Computed values

bare Ge(100), with buckled dimers (p(2×2)), surface Ge atom (bonded to 3 Ge, and to C of the adsorbate; 0.5 Å below the adsorbate-free surface's top heavy atom) beside the adsorbed product of the step MgCp2 → Mg(C5H5)* + C5H5*, coverage 0.78 per nm² / r2SCAN ΔSCF on r2SCAN+rVV10 geometries (remark: its lab check passed, but had no case like this; a 3p hole stands in for the 3d one; the product may have lower forms) / BE(Ge 3d5/2) relative to E$_{vac}$ of the surface prior to adsorption (single-line experimental calibration) 34.16 eV / Ge 3d5/2 chemical shift referenced to the substrate's own Ge 3d5/2 line 0.36 eV / Ge 3d5/2 core-level shift excluding final-state screening, relative to the same line of the substrate 0.33 eV / relaxation contribution to the Ge 3d5/2 chemical shift with respect to the substrate peak 0.03 eV
β-Ga2O3 (C2/m), Zr on Ga's site next to a vacancy of Ga, on the Ga site with 4 O neighbours at a mean 1.84 Å and the Ga site with 6 O neighbours at a mean 2.00 Å, net spin 1 μB at charge -1 and 0 μB at charge -2, in a metastable form at charge -1 and -2 / r2SCAN (remark: one charge is never the lowest (negative U); this method missed its lab check) / charge-state transition level (1−/2−) referenced to the VBM 1.23 eV / charge-state transition level (1−/2−) under the CBM 1.79 eV
pre-reaction complex of the gas-phase protolysis HfF$_{4}$ + PH$_{3}$ → Hf(PH$_{2}$)F$_{3}$ + HF, spin singlet / ωB97X-D3(BJ) / H–F distance (bond formed in the reaction) 3.56 angstrom / hydrogen-fluorine bond order from Mayer analysis for the bond that the reaction forms 0.00
amorphous In-Ga-Zn oxide (In:Ga:Zn = 1:1:2), Ga atom (bonded to 4 O; 3.81 Å from the defect) at interstitial H (charge +1; as a hydroxyl; nearest metals In at 2.7 Å, In at 2.8 Å, Zn at 2.9 Å, Zn at 2.9 Å and Ga at 3.1 Å) / r2SCAN (remark: such values missed their lab check; a learned potential made the glass) / ⁷¹Ga quadrupolar coupling constant C_Q 8.8 MHz / η (EFG) 0.27
acetylacetone (enol) adsorbed on bare zinc-blende ZnS(110), coverage 0.82 per nm², intact / r2SCAN+rVV10 / total Bader charge summed over the adsorbate atoms, net of nuclear charge 0.03 e / ΔE$_{vac}$ on adsorption -1.41 eV
zinc telluride (F-43m), under uniaxial tension along [111], all other stress components relaxed / RPBE / tensile Cauchy stress σ at a strain of 1% 0.66 GPa / tensile Cauchy stress σ at a strain of 2.5% 1.63 GPa / tensile Cauchy stress σ at a strain of 5% 3.08 GPa / tensile Cauchy stress σ at a strain of 7.5% 4.27 GPa / tensile Cauchy stress σ at a strain of 10% 5.03 GPa / tensile Cauchy stress σ at a strain of 11.2% 5.13 GPa
a regular Si-O bond near the interface of SiO2 on Si0.5Ge0.5(001) strained to Si, 0.6 Å into the Si0.5Ge0.5 from interface 1, total charge 0, reaction: Si-O + HF → Si-F + H-O / HISS (remark: one path at one site in one model; not checked against measurements) / barrier for the forward reaction 1.06 eV / barrier height for the reverse reaction 0.53 eV / energy change of the reaction (products minus reactants) 0.53 eV
Zr(C$_{2}$H$_{5}$)Cl$_{3}$ on Al-terminated D0₂₃-ZrAl$_{3}$(110) / rev-vdW-DF2 / C–C bond length in the adsorbate 1.54 angstrom / longest Zr-Cl bond length in the adsorbate 2.56 angstrom